Task: estimate the r2SCAN result for monoclinic intermetallic Ca4RhGa (space group C2/c).
Answer: EFG Vzz (Rh) -12.6 ×10²¹ V/m², EFG asymmetry parameter η at the Rh site 0.02, EFG Vzz (Ga) 6.48 ×10²¹ V/m², EFG asymmetry parameter η at the Ga site 0.72, unsigned quadrupole coupling constant (QCC) of Ga 26.8 MHz and highest zero-field quadrupole resonance frequency of the Ga nuclei 14.5 MHz

Task: estimate the r2SCAN shifted to the HSE06 gap result for AcBeZrN3 (space group P21/m).
Answer: calculated excess of the optical onset over the energy gap 0.43 eV, direct absorption edge (α = 10 μm⁻¹) 3.40 eV, α_dir(589 nm) 3.4 per μm and theoretical maximum power conversion efficiency of a 0.5 μm thick solar cell from direct absorption 21.0 %

Q: What does r2SCAN+SOC give for BaUHfS6 (space group P-31c)?
A: The valence-band spin splitting Δv is 0.00 meV, the linear-in-k valence-band spin-splitting parameter is 0.00 eV Å, the conduction-band spin splitting is 0.00 meV and the SOC-induced spin-splitting parameter α (conduction band) is 0.00 eV Å.

Task: estimate the r2SCAN result for cubic intermetallic ScRuIrGa (space group F-43m).
Answer: Sc 3d electron count per atom (filled states) 1.8, EF-referenced center of mass of the occupied Sc 3d partial DOS -2.38 eV, Ru 4d electron count per atom (filled states) 7.5, EF-referenced center of mass of the occupied Ru 4d partial DOS -1.65 eV, Ir 5d electron count per atom (filled states) 8.1 and EF-referenced center of mass of the occupied Ir 5d partial DOS -2.49 eV